Computed values

Calculations on KGaPbS4 [I-4] with PBEsol+D3(BJ) (remark: without LO-TO splitting) yield a highest zone-center phonon frequency of 347 cm-1.

Calculations on YSc4Pt5 [P4/mmm, #123] with MACE-MPA-0 (machine-learned potential) (remark: without LO-TO splitting) yield a highest zone-center phonon frequency of 251 cm-1.